Calculated properties

gas-phase dissociation YMe2(OH) → YMe(OH) + CH3 | PBE0-D3(BJ)//ωB97X-D3(BJ) (remark: not checked against measurements) | bond dissociation energy at 0 K: 2.64 eV
dissociative electron attachment to gas-phase GaHF yielding F⁻ and GaH | r2SCAN-D4//ωB97X-D3(BJ) (remark: not checked against measurements) | thermochemical threshold energy at 0 K: 0.97 eV
W (110), bare, reaction HfCp2Me2 → Hf(C5H5)2Me* + Me* (HfCp2Me2 = bis(cyclopentadienyl)dimethylhafnium) at a full inhibitor layer of (dimethylamino)trimethylsilane (bound by SiMe3(NMe2) → SiC5H14N* + ½ H2; 2.0 per nm²), 1.48 nm² supercell | r2SCAN+rVV10 (remark: not checked against measurements; the inhibitors move aside, over an unknown barrier) | transition-state energy (relative to the separated reactants): 1.35 eV | activation barrier (from the adsorbed state): 2.01 eV | shift of the transition-state energy by the inhibitor (inhibited less uninhibited surface, each at its best site): 3.76 eV
α-quartz SiO2(0001) surface with 9.7 geminal OH groups per nm², etch step (*O)2SiF2 + H2(g) → (*O)SiHF2 + *OH (H2 breaking the Si-O back bond), 1.44 nm² surface cell | r2SCAN+rVV10 (remark: charges from the smooth valence density) | total Bader charge of the atoms that came from the gas (at the transition state): -0.04 e | total Bader charge of the atoms that came from the gas (with the products adsorbed): 0.04 e
amorphous indium zinc oxide with an atomic In:Zn ratio of 1:2, O atom (bonded to 3 In and 1 Zn; 3.13 Å from the defect) at an O vacancy holding two H (charge 0; as two H on metals; the missing O was bonded to 2 In and 2 Zn; nearest metals Zn at 1.9 Å, In at 2.1 Å, In at 2.2 Å, Zn at 3.0 Å and Zn at 3.3 Å) | r2SCAN (remark: not checked against measurements; a learned potential made the glass; with the core hole its sign may differ) | initial-state O 1s binding-energy shift (relative to its element's mean in the defect-free film): 0.08 eV | initial-state O 1s binding-energy shift (relative to the same atom without the defect): 0.13 eV
reaction MoSF2(g) + e⁻ → MoF2⁺(g) + S(g) + 2e⁻ | ωB97M-V//ωB97X-D3(BJ) (remark: not checked against measurements; unsure, as CCSD(T) disagrees) | thermochemical threshold energy at 0 K: 13.18 eV
gaseous Mo(PF3)3, name: tris(trifluorophosphine)molybdenum | B2GP-PLYP-D3(BJ)//ωB97X-D3(BJ) (remark: not checked against measurements) | vertical ionization energy: 9.07 eV | adiabatic ionization energy: 8.35 eV | vertical electron affinity: 1.59 eV | adiabatic electron affinity: 1.73 eV | anion vertical detachment energy: 2.12 eV
InGaZnO4 (P2/m), Ga_Zn–V_Zn pair, Ga and Zn ordered in rows, charge 0, spin 1/2, about Cs symmetry, nucleus: In with 6 O at 2.14 to 2.22 Å, 3.98 Å from the atom with the most spin | PBEsol on HSE06 geometries (remark: this charge is never the stable one; the isotropic part lacks core polarization) | isotropic ¹¹⁵In hyperfine coupling a: -13.9 MHz | axial ¹¹⁵In hyperfine coupling b (A∥ = a + 2b): -0.16 MHz
one Bi atom on a free-standing octahedral (1T) TiS2 monolayer missing one S atom from the upper face and a nearest S atom from the lower face, initial adsorption site, periodic layer of 46 atoms per supercell | r2SCAN+rVV10 | work function (on the atom's side): 5.43 eV
amorphous In-Zn oxide (In:Zn = 1:3), Zn atom (with a share of the trapped electrons; neighbours O at 1.98, 2.06 and 2.15 Å; nearest metal Zn at 2.44 Å; 1.75 Å from the defect) at an O vacancy holding one H (charge -1; as H on metal; the missing O was bonded to 4 Zn; nearest metals Zn at 1.3 Å, Zn at 1.7 Å, Zn at 1.7 Å, Zn at 2.8 Å and In at 3.3 Å) | HSE06 ΔSCF on r2SCAN geometries (remark: not checked against measurements; a learned potential made the glass; it may ionize in a larger cell; metals trap two of the electrons, and in HSE06 such forms are almost never as stable as charge +1; includes a lasting rearrangement of the glass; without the cell's charged background, about 0.2 eV higher per unit of positive charge) | core-level Zn 2p binding-energy shift (relative to its element's mean in the defect-free film): -0.41 eV
first transition state in the aqueous cleavage of the Si-O bond of Si(OH)2F-OSiH3 (a cluster model of SiO2) by HF with HCl, 3 further explicit waters, etchant at 1 mol/L, its parts already together, associative path; at this point: Si-F forms and H transfer | B3LYP-D4/C-PCM | Si-O distance (bond to the leaving group): 1.615 Å | magnitude of the imaginary frequency: 208 cm-1 | Si-F distance (forming bond): 2.221 Å | angle between the forming bond and the bond to the leaving group: 83 degrees
the reaction cyclo[C(CHCH3)CHCHCHCH]* → cyclo[C(CHCH2)CHCHCHCH]* + H* on Ru/Si-terminated CsCl-type RuSi(110) | optB88-vdW//rev-vdW-DF2 (remark: the same calculation in rev-vdW-DF2 missed its lab check) | activation barrier from the adsorbed reactant: 0.91 eV | energy of the transition state relative to the gas-phase reactant: -0.69 eV
clean, distorted cubic TaN(100) surface, surface Ta atom (bonded to 5 N, and to F of the adsorbate; 0.5 Å below the adsorbate-free surface's top heavy atom; one of 2 alike) beside reacted F2 (split into 2 × F (on Ta)), coverage 0.65 × 10¹⁴ cm⁻² | r2SCAN on r2SCAN+rVV10 geometries (remark: the thin slab distorts; the surface is metastable, as it has a lower form; other products may be lower) | Bader charge of Ta (ground state): 2.16 e | Bader charge of Ta (with the core hole, counting its charge): 1.68 e
Cu (111), bare, reaction Hf(NMe2)4 → C8H23HfN4* + H* (by C-H scission; Hf(NMe2)4 = tetrakis(dimethylamido)hafnium) at a full inhibitor layer of thiophene (bound by thiophene → C4H3S* + ½ H2; 4.7 per nm²), less one molecule per cell,, cell footprint 1.48 nm², gas pressure set to 10 Pa | transition-state theory on optB88-vdW//r2SCAN+rVV10 (remark: not checked against measurements; a product has no bond to the surface, and might desorb; assumes that the H is carried off; with estimated vibrations) | log10 of the net rate per site in s⁻¹, ignoring competing reactions (150 °C): -8.8 | log10 of the net rate per site in s⁻¹, ignoring competing reactions (250 °C): -8.2 | log10 of the net rate per site in s⁻¹, ignoring competing reactions (350 °C): -7.7
MgO, Li_Mg defect | DD-RSH-CAM (remark: a lower state may be missing; the host's gap may be too wide; this method missed its lab check) | transition level above valence band (0/-1): 1.86 eV | transition level below conduction band (0/-1): 6.66 eV [measured: MgO (Fm-3m): defect level above the valence band = 0.6 eV (for Li, acceptor on Mg site, hole release energy), defect level above the valence band = 0.69 eV (single crystal, for Li, acceptor, Li on Mg site, [Li]0 to [Li]- + hole, thermal activation energy of relaxation, thermally stimulated depolarization)]
the Si adatom on Rh/Si-terminated MnP-type RhSi(101), top atoms shifted to the lowest form found in the cut's own cell | PBEsol (remark: the same calculation in r2SCAN missed its lab check on pure metals' adatoms) | migration barrier (along [010]): 0.34 eV | activation energy of diffusion, formation plus migration (along [010], stoichiometric crystal at 300 °C): 1.35 eV | migration barrier counted from the lowest metastable state on its path (along [010]): 0.07 eV